Calculated properties

zinc blende Al0.75Sc0.25N with compensating cation and N vacancies on 2.08% and 2.08% of their respective sites, cell and ions relaxed to zero stress, single Al35Sc12N47 SQS cell by r2SCAN+rVV10 (remark: not checked against measurements) => total energy difference with respect to the wurtzite phase 125.1 meV per formula unit
zinc blende Al0.67Sc0.33N with Zn on 8.33% of the cation sites and Si on 8.33% of the cation sites, stress-free, one quasi-random Al24Sc16Si4Zn4N48 cell by DFT (PBEsol) (remark: not checked against measurements) => total energy difference with respect to the wurtzite phase 69.3 meV per formula unit
h-BN-like Zn0.67Mg0.33O with 4.17% Si and 4.17% compensating vacancies on the cation sublattice, constrained to be planar, cell and ions relaxed to zero stress, single Zn28Mg16Si2O48 SQS cell by DFT (r2SCAN) (remark: not checked against measurements) => total energy difference with respect to the wurtzite phase 38.1 meV per formula unit
rock salt ZnO with Se on 4.17% of the anion sites, supercell of Zn48O46Se2, σij = 0 for all components by r2SCAN+rVV10 (remark: this method missed its lab check) => total energy difference with respect to the wurtzite phase 214.8 meV per formula unit